Calculated properties

[RPBE//r²SCAN+rVV10] amorphous ZrF4, reaction Zr(NH3)* + 4 F* → Zr vacancy + ZrF4(NH3)(g) at a top Zr atom (originally bonded to 6 F), 1.39 nm² cell (remark: not checked against measurements; one site of one small amorphous model): desorption energy of the etch product = 1.46 eV
[rev-vdW-DF2//r²SCAN+rVV10] GaF3(01-12) slab at its fivefold-coordinated site, reaction Ga(CF3COO)3* → Ga vacancy + Ga(CF3COO)3(g) at a top Ga atom (originally bonded to 5 F), 2.01 nm² supercell (remark: not checked against measurements; a state may be metastable): desorption energy of the etch product = 3.52 eV
[r²SCAN+rVV10] fluorinated (-111)-oriented slab of monoclinic ZrO2 with 18.0 × 10¹⁴ fluorine atoms per cm², reaction Zr(CH3CN)* + 4 F* → Zr vacancy + ZrF4(CH3CN)(g) at a top Zr atom (originally bonded to 6 F; already out on the surface, 6.4 Å from its lattice site), reconstructed surface, 1.33 nm² cell (remark: not checked against measurements; includes a rearrangement of the surface; the surface has many rebuilt forms, and lower ones may exist; the surface is metastable, as it has a lower form): desorption energy of the etch product = 3.23 eV
[RPBE//r²SCAN+rVV10] (110)-oriented ZnF2 surface, reaction Zn(NMe3)2* + 2 F* → Zn vacancy + ZnF2(NMe3)2(g) at a top Zn atom (originally bonded to 5 F), 1.65 nm² supercell (remark: not checked against measurements; a state may be metastable): desorption energy of the etch product = 0.74 eV
[rev-vdW-DF2//r²SCAN+rVV10] (001)-oriented SnF4 surface, reaction Sn(NH2)3* + F* → Sn vacancy + SnF(NH2)3(g) at a top Sn atom (originally bonded to 6 F), 1.65 nm² supercell (remark: not checked against measurements): desorption energy of the etch product = 4.84 eV
[r²SCAN+rVV10] α-AlF3, (11-20) surface, reaction Al(CO)2* + 3 F* → Al vacancy + AlF3(CO)2(g) at a top Al atom (originally bonded to 5 F), 1.39 nm² supercell (remark: not checked against measurements; a state may be metastable): desorption energy of the etch product = 3.95 eV